According to r2SCAN, a Zn atom (bonded to 4 O; 3.75 Å from the defect) at an O vacancy holding two H (charge +2; as one H on metal and a hydroxyl; the missing O was bonded to 2 In and 1 Ga; nearest metals Ga at 1.8 Å, In at 2.3 Å, In at 2.4 Å, Zn at 3.4 Å and Zn at 3.7 Å) in amorphous phase of In-Ga-Zn-O with 5:1:6 cation stoichiometry (remark: such values missed their lab check; a learned potential made the glass) has a quadrupole coupling C_Q of ⁶⁷Zn of 20.1 MHz and a field-gradient asymmetry η of 0.85.
According to DD-PBE0 on HSE06 geometries, La on Hf's site next to W on Hf's site in monoclinic HfO2 (space group P21/c) (charge -2, spin 3/2, about C1 symmetry, nucleus: W with 6 O at 2.03 to 2.20 Å, part of the defect and with the most spin) (remark: transition-metal guests' couplings missed their lab check; the orbital term is left out, and may be large; the isotropic part lacks core polarization) has an axial ¹⁸³W hyperfine coupling b (A∥ = a + 2b) of 1.98 MHz.
According to RPBE on rescaled r²SCAN geometries, an added chlorine atom in amorphous Ru80P20 (mean over cells, without zero-point energy) (remark: not checked against measurements; for H in metallic glasses such barriers are mostly above the measured ones; a learned potential made the glass) has an activation energy of permeation (per atom, from Cl2 gas) of 4.28 eV.
At the HSE06 on r²SCAN geometries level, an O atom (bonded to 1 In and 2 Ga; to 1 In, 2 Ga and 1 Zn without the defect; 3.23 Å from the defect) at interstitial H (charge -1; as H on metal; nearest metals In at 1.8 Å, In at 2.3 Å, Ga at 2.4 Å, Ga at 2.7 Å and Ga at 3.1 Å) in amorphous phase of In-Ga-Zn-O with 1:3:2 cation stoichiometry (remark: such values missed their lab check; a learned potential made the glass; usually not the lowest form at this charge; includes a lasting rearrangement of the glass) shows a quadrupole coupling C_Q of ¹⁷O of 4.43 MHz.